| Crystal | Case | Theory | Remark | Electronic energy of reaction [eV] | Thermodynamic driving force as ΔG of reaction at 200 °C, each gas at 1 bar [eV] | Thermodynamic driving force as ΔG of reaction at 300 °C, each gas at 1 bar [eV] | Thermodynamic driving force as ΔG of reaction at 400 °C, each gas at 1 bar [eV] |
|---|---|---|---|---|---|---|---|
| reaction Co(acac)2(g) + 2 SiH3CH3(g) → CoSi2(s) + 2 CH3CCH(g) + C2H4(g) + 2 HCHO(g) + 2 CO(g) + 5 H2(g) | acac: acetylacetonate | r2SCAN+rVV10//rev-vdW-DF2 | this method missed its lab check, putting depositions too far uphill | 10.08 | 2.96 | 1.70 | 0.43 |
| reaction TaH3Cp2(g) + 4 SiH3Cl(g) → TaSi2(s) + 2 CpH(g) + 2 SiH2Cl2(g) + 9/2 H2(g) | - | optB88-vdW//rev-vdW-DF2 | this method missed its lab check, putting depositions too far uphill | -0.41 | -2.47 | -2.89 | -3.30 |
| reaction MoOCl4(g) + 3 SiH3N(CH3)2(g) → MoSi2(s) + SiCl4(g) + 3 CH3NCH2(g) + 5 H2(g) + H2O(g) | - | RPBE//rev-vdW-DF2 | this method missed its lab check, putting depositions too far uphill | 0.10 | -3.81 | -4.51 | -5.22 |
| reaction 5 MoOCl4(g) + 4 Si2Cl6(g) + 17 H2(g) → Mo5Si3(s) + 5 SiCl4(g) + 24 HCl(g) + 5 H2O(g) | - | rev-vdW-DF2 | this method missed its lab check, putting depositions too far uphill | 3.53 | -1.54 | -2.75 | -3.93 |